single Ta atom on suspended pristine single-layer 1H-WSe<sub>2</sub>, 2% biaxial tension applied / RPBE on r2SCAN+rVV10 geometries (remark: not checked against measurements; the top is a crossing of two electronic states; assumes that the spin changes freely) / permeation barrier across the sheet, referenced to the lowest-energy site 2.42 eV